HISS run on near-interface O vacancy with 2 N substituted for 2 O beside it, for amorphous HfO2 on amorphous In2O3, depth in a-HfO2 = 2.0 Å, relative to interface 1 (remark: one site in one model; includes a wider rearrangement of the stack; the same calculation in HSE06 missed its lab check) finished: thermodynamic charge-state transition energy (+3/+2) measured from the valence band top of amorphous In2O3 = 2.47 eV